First-principles data

We ran RPBE on rescaled r2SCAN geometries on He migration by the interstitial mechanism in Ti2AlC in P63/mmc (remark: not checked against measurements) and found that its activation energy for migration in the (001) plane neglecting zero-point energy is 0.41 eV and its diffusion barrier in the (001) plane with r2SCAN zero-point correction is 0.41 eV.